Ta2Nb2C3 (C2/m), (31-1) surface | r2SCAN (remark: on (31−1), next to Nb and Ta) | energy of H2O's fragments side by side in r2SCAN -1.90 eV
tetragonal Ni2AuAl (P4/mmm, tetragonal), (110) facet | r2SCAN (remark: on (110), O next to Al and Ni, H to Ni) | energy of H2O's fragments side by side in r2SCAN -1.28 eV
tetragonal AcAu3Ge (I4mm, tetragonal), (112) facet | r2SCAN (remark: on the Ge side of (112), O next to Ac, H to Ge) | energy of H2O's fragments side by side in r2SCAN -1.22 eV
tetragonal Y4Cu2AuSb8 (I-42m, tetragonal), (101) facet | r2SCAN (remark: on (101), O next to Y, H to Sb) | energy of H2O's fragments side by side in r2SCAN -0.64 eV
CaCu2Zn3 (P6/mmm), (0001) surface | r2SCAN (remark: on the CaCu2 side of (0001), next to Ca and Cu) | energy of H2O's fragments side by side in r2SCAN -1.58 eV
trigonal HfZrN (P3m1, trigonal), (10-11) facet | r2SCAN (remark: on the HfN side of (10−11), next to Hf and Zr) | energy of H2O's fragments side by side in r2SCAN -4.16 eV
Cu2CdSnTe4 (I-42m), (001) surface | r2SCAN (remark: on (001), O next to Cu, H to Te) | energy of H2O's fragments side by side in r2SCAN 1.38 eV
Sc6CoRu5 (Immm), (011) surface | r2SCAN (remark: on (011), O next to Sc, H to Co and Ru) | energy of H2O's fragments side by side in r2SCAN -2.80 eV
orthorhombic Mn5Fe (Cmmm, orthorhombic), (010) facet | r2SCAN (remark: on (010), next to Mn) | energy of H2O's fragments side by side in r2SCAN -1.99 eV
Hf2SnC MAX phase (P63/mmc), (0001) surface | r2SCAN (remark: on the Hf side of (0001), next to Hf) | energy of H2O's fragments side by side in r2SCAN -3.70 eV
tetragonal NiBe3 (I4/mmm, tetragonal), (112) facet | r2SCAN (remark: on (112), O next to Be, H to Be and Ni) | energy of H2O's fragments side by side in r2SCAN -2.37 eV
Ba2Rh2In (C2/c), (11-1) surface | r2SCAN (remark: on (11−1), O next to Ba, H to Rh) | energy of H2O's fragments side by side in r2SCAN -2.79 eV
rhombohedral MoB3 (R-3m, rhombohedral), (01-12) facet | r2SCAN (remark: on (01−12), O next to B and Mo, H to B) | energy of H2O's fragments side by side in r2SCAN -2.42 eV
hexagonal AlB2 (P6/mmm, hexagonal), (0001) facet | r2SCAN (remark: on (0001), O next to Al, H to B) | energy of H2O's fragments side by side in r2SCAN -1.71 eV
tetragonal ordered Hf0.5Ti0.5N (P4/mmm, tetragonal), (001) facet | r2SCAN (remark: on the TiN side of (001), O next to Ti, H to N) | energy of H2O's fragments side by side in r2SCAN -1.07 eV
Hf8C4N3 (C2/m), (010) surface | r2SCAN (remark: on the Hf2CN side of (010), O next to Hf, H to C) | energy of H2O's fragments side by side in r2SCAN -1.82 eV